Computed values

According to DFT-r2SCAN, Cl substituting for Al at the coincidence interface of Al-terminated θ-CuAl2(001) with Ti(0001) (solute coverage 1 atom per 1.08 nm², 3:15 coincidence cell, 15° rotation, Ti strained 0.1% and -3.6%) (remark: not checked against measurements; an idealized interface, with no sites tried inside the Ti; the partner has distorted; the host has moments that may be an artifact; the interface was relaxed in a higher electronic state; the conductor would break within itself first) has a free-surface segregation energy from a substitutional site in bulk CuAl2 (negative if bound) (solute on the Ti fracture surface) of -4.03 eV. At the DFT-r2SCAN level, Cl substituting for Al at the coincidence interface of Al-terminated θ-CuAl2(001) with TiN(001) (interfacial solute density of one atom per 0.72 nm², 1:4 surface cells in coincidence at 0°, TiN side strained by 0.3% and 0.3%) (remark: not checked against measurements; an idealized interface, with no sites tried inside the TiN) shows a free-surface segregation energy from a substitutional site in bulk CuAl2 (negative if bound) (solute on the TiN fracture surface) of -2.87 eV. At the DFT-r2SCAN level, Mn substituting for Cu at the coincidence interface of Al-terminated θ-CuAl2(001) with O-terminated α-quartz SiO2(0001) (interfacial solute density of one atom per 1.08 nm², 3:5 surface cells in coincidence at 15°, SiO₂ side strained by 3.5% and -0.4%) (remark: not checked against measurements; an idealized interface, with no sites tried inside the SiO2; the partner has distorted; the conductor would break within itself first; the fracture surfaces are metastable; the bare oxygen-rich face may have a lower form) shows a free-surface segregation energy from a substitutional site in bulk CuAl2 (negative if bound) (solute on the CuAl2 fracture surface) of 0.08 eV.